Simulation summary

According to PBEsol+D3(BJ), In4Se3S (P3m1) has an electron effective mass m* of 0.09 m_0.
According to PBEsol, Ga3GdO6 (Cm, #8) has an electron effective mass m* of 0.26 m_0.
At the PBE+D3 level, Mg2Zn2SeTe3 (Pm, #6) (+1% biaxial strain in the (001) plane) shows an electron effective mass m* of 0.11 m_0.
According to PBEsol, theta-aluminium oxide (at 2.5 GPa) has an electron effective mass m* of 0.37 m_0.
According to r²SCAN, Zn2Cd4SeTe5 (Pmm2, #25) (+0.8% biaxial strain in the (010) plane) has an electron effective mass m* of 0.10 m_0.
According to PBEsol, 14H-carborundum (+0.8% biaxial strain in the (0001) plane) has an electron effective mass m* of 0.45 m_0. When unstrained SiC (α, P63mc) is measured, the electron mass is 0.6 m_e (averaged effective mass).
At the GFN1-xTB (tight binding) level, WMoS3Se (Cm, #8) (-1% biaxial strain in the (100) plane) (remark: doubtful) shows an electron effective mass m* of 1.03 m_0.
According to PBE, Sn3Ge3N8 (C2) (+0.5% uniaxial strain along [100]) has an electron effective mass m* of 0.11 m_0.
At the PBE level, CaPbSn2O6 (P4/mmm, #123) shows an electron effective mass m* of 0.23 m_0.
According to PBEsol, Mg4GeSiO8 (P3m1, #156) has an electron effective mass m* of 0.41 m_0.
According to LAK, Cd7HgSe8 (P3m1) has an electron effective mass m* of 0.10 m_0.
At the PBEsol level, In2GeSiO7 (Cm, #8) shows an electron effective mass m* of 0.29 m_0.
At the PBE+D3(BJ) level, MgZn4O5 (R-3m, #166) (+3.38% shear strain between [0001] and [11-20]) shows an electron effective mass m* of 0.21 m_0.
At the PBE level, Sr2PbTi3O9 (P4/mmm, #123) (at 8 GPa) shows an electron effective mass m* of 0.60 m_0.
According to rSCAN, GaIn2BN4 (Cm, #8) has an electron effective mass m* of 0.12 m_0.
At the r2SCAN+D3(BJ)-ATM level, fluorite-type SrCl2 (Fm-3m) (remark: doubtful) shows an electron effective mass m* of 0.72 m_0.
At the PBE level, antifluorite Li2S (Fm-3m) shows an electron effective mass m* of 0.41 m_0.
According to PBE, AgNaClBr (P3m1, #156) has an electron effective mass m* of 0.35 m_0.
According to LDA, ZnSnO3 (zinc tin trioxide) (C2/m, #12) has an electron effective mass m* of 0.13 m_0.
At the PBEsol level, ScInGa2O6 (R3) (+3% shear strain between [1-100] and [11-20]) shows an electron effective mass m* of 0.29 m_0.
At the revTPSS level, IF3 (iodine(III) fluoride) (Cmc21, #36) shows an electron effective mass m* of 2.79 m_0.
At the LDA level, SbTaC2 (R3m, #160) shows an electron effective mass m* of 0.51 m_0.
At the PBEsol level, KLaTi2O6 (Amm2, #38) (remark: doubtful) shows an electron effective mass m* of 0.60 m_0.
At the PBE level, Ga3PAs2 (P3m1, #156) (at 4 GPa) shows an electron effective mass m* of 0.17 m_0.
According to LDA, NaLiCl2 (P4/mmm, #123) has an electron effective mass m* of 0.41 m_0.
At the r²SCAN level, GeSi5N8 (Pm, #6) (-2% biaxial strain in the (010) plane) shows an electron effective mass m* of 0.49 m_0.
At the PBEsol level, Cs4BaBr6 (R-3c) (+1.2% uniaxial strain along [11-20]) shows an electron effective mass m* of 0.35 m_0.
At the LDA level, WMoSTe3 (P3m1, #156) (+2% uniaxial strain along [11-20], other dimensions held) (remark: doubtful: the gap is so narrow that the bands may be inverted) shows an electron effective mass m* of 0.56 m_0.
According to PBEsol, InAlO3 (R32, #155) (-0.5% biaxial strain in the (0001) plane) has an electron effective mass m* of 0.27 m_0.
According to PBE, SrBiCuSe3 (Cmcm, #63) (on the lattice of SrBiCuS3) (remark: doubtful) has an electron effective mass m* of 0.27 m_0.
At the revPBE level, InBN2 (P-4m2, #115) shows an electron effective mass m* of 0.15 m_0.
According to LDA, PbSiS4 (P-4m2) has an electron effective mass m* of 0.15 m_0.